Formula  Space group  Case  Functional  Remark  Result
Pt2Al3Si  Cmc21  (111) surface  r2SCAN  -  surface energy 1.28 J/m2
PtIrBr7  R-3  -  r²SCAN+rVV10  -  net moment 0.00 μB/atom
DyNiPtO4  P-1  -  r²SCAN+U  -  volume 11.6 Å³/atom
Co3Sn3As4  Fm-3m  -  r²SCAN+rVV10  -  density 7.43 g/cm³; energy above competing phases 295 meV/atom; cohesive energy 3.65 eV/atom; states at Fermi level 0.41 per eV per atom
YSn4Ta3O13  P1  -  r2SCAN  -  energy of formation -2.54 eV/atom
In2RuO5  Cc  -  r2SCAN  -  largest atomic moment 0.97 μB; magnetisation 0.00 T
NiScAlS4  Cc  -  r²SCAN+rVV10  -  net moment 0.00 μB/atom
Sc3GaN4  P3m1  -  r2SCAN  the magnetic order is undecided  largest atomic moment 0.22 μB; magnetisation 0.01 T; size of the spin polarisation at Fermi level 44 %; lead of parallel spins over the best other order 0.0 meV per magnetic atom
Ta6Co6Si  R-3m  -  r2SCAN  -  volume 13.4 Å³/atom
Ti2SeS2  C2/m  -  r²SCAN+rVV10  -  energy of formation -1.58 eV/atom
In2MoO3  P3  -  r2SCAN  -  density 6.80 g/cm³; energy above competing phases 45 meV/atom; cohesive energy 4.69 eV/atom; states at Fermi level 0.14 per eV per atom
Li6MnN4  P-43m  double counting: fixed, bands: r2scan, kelvin: 600  r²SCAN+DMFT at 600 K with a fixed double counting, paramagnetic  -  paramagnet's gap by DMFT 0.0 eV; paramagnet's largest lasting local moment along one axis by DMFT 0.77 μB; largest instantaneous local moment along one axis by DMFT 1.91 μB
ScVWO7  P213  -  r2SCAN  -  net moment 0.00 μB/atom
TaFeAs2  Pnma  -  r²SCAN+rVV10  -  volume 15.6 Å³/atom
GaAlTeS  R3m  -  r²SCAN+rVV10  -  density 4.11 g/cm³; energy above competing phases 104 meV/atom; cohesive energy 3.72 eV/atom
LiMnSb  P4/nmm  -  r²SCAN+rVV10  -  largest atomic moment 4.00 μB; magnetisation 0.00 T; lead of parallel spins over the best other order -318 meV per magnetic atom